Q: What does PET-OMAD-S (machine-learned potential) give for S5TaV (I4mm)?
A: The atomic volume is 30.8 Å³ per atom.

Task: estimate the SevenNet-l3i5 (machine-learned potential) result for NaYGe2O6 (P4/mmm).
Answer: E_f -2.07 eV per atom

Q: What does PET-MAD-S 1.6 (machine-learned potential) give for ordered Ge0.5Sn0.5TaC (P3m1)?
A: The B_0 is 141 GPa.

Q: What does PBEsol give for FeNiTe2 (P-3m1) (-2.4% (11-20) biaxial strain)?
A: The a is 3.846 Å, the lattice constant c is 5.093 Å, the D_calc is 9.204 g/cm³, the average nearest-neighbour interatomic distance is 2.532 Å, the minimum distance from Te to its nearest neighbors is 2.527 Å and the distance from tellurium to the furthest atom in its first coordination sphere is 2.626 Å.